First-principles data

formula & case & method & remark & monolayer thickness (from the uncoated surface's top atom to the molecules', not counting H) [Å] \\
\hline
clean Co(0001) single-crystal surface & ordered monolayer of the alkyne C20H38 (R-C≡CH → RCC* + ½ H2, R = octadecyl), 4.76 molecules/nm², 1 per cell & rev-vdW-DF2 & this kind of calculation missed its lab check & 21.0 \\
monoclinic ZrO$_{2}$($\bar{1}$11) hydroxylated to 4.5 bridging OH nm⁻² & ordered monolayer of the aminosilane C16H37NSi (O-H* + R-SiMe2(NMe2) → O-SiMe2R* + HNMe2, R = dodecyl), 2.25 molecules/nm², 1 per cell & rev-vdW-DF2 & this kind of calculation missed its lab check; includes a rearrangement of the surface & 8.6 \\
unmodified NiAl (110) surface & ordered monolayer of the thiol C7H8S (R-SH → RS* + ½ H2, R = benzyl), 4.33 molecules/nm², 2 per cell & rev-vdW-DF2 & this kind of calculation missed its lab check & 6.8 \\
Si(111), with one OH on each top Si atom & ordered monolayer of the aminosilane C8H21NSi (O-H* + R-SiMe2(NMe2) → O-SiMe2R* + HNMe2, R = butyl), 2.23 molecules/nm², 2 per cell & rev-vdW-DF2 & this kind of calculation missed its lab check & 5.5 \\